Simulation summary

We ran rev-vdW-DF2 on a two-dimensional crystal of TaSSe (bilayer, 0° twist, Se at the hollow site) and found that its density of states within about 0.2 eV of the Fermi level is 0.801 states/eV per atom and its binding energy of the two layers is 0.427 J/m².

When HfZrS2Se2 [Pm] is calculated with PBE+D3(BJ), the energy of formation is -1.52 eV per atom.

We ran PBEsol on ordered SrZr₀.₅Ti₀.₅O₃ [P4/mmm] (superlattice period 1 + 1) and found that its calculated band gap is 1.83 eV.

We ran MACE-MPA-0 (machine-learned potential) on InAlPSb [P3m1] and found that its bulk modulus is 58 GPa.

We ran PBEsol on ordered Hf₀.₂₅Zr₀.₂₅Ti₀.₅O₂ [P2] (superlattice period 1 + 1) and found that its mean distance from Hf to its 6 nearest neighbours is 2.070 Å and its mean distance from Zr to its 6 nearest neighbours is 2.092 Å.

When TaNb₅N₆ [P6̄2m] is calculated with rSCAN (remark: doubtful: it includes the strain energy of another functional's geometry), the energy of formation is -1.36 eV per atom.

When a two-dimensional crystal of MoS₂ (double layer, 180° relative rotation, S facing a hollow of the other layer) is calculated with r2SCAN+rVV10, the ionization potential is 5.62 eV.

When Sc₂InN₃ [P3m1] is calculated with HSEsol, the calculated band gap is 2.68 eV.